YGe$_{3}$ [Cmcm] (-1% uniaxial strain along [010]) was studied in WC, where its mean density of states in a window of roughly ±0.2 eV centred on E$_{F}$ equals 0.317 states/eV per atom.